Q: What does DFT-r2SCAN give for MgTiCuIn (space group P4mm)?
A: The cell volume per atom is 17.5 Å³ per atom.

Task: estimate the DFT-PBEsol result for the (010) surface of BeZnS2 (space group Cm) (t_film = 9.0 Å).
Answer: ionization potential (IP) 6.26 eV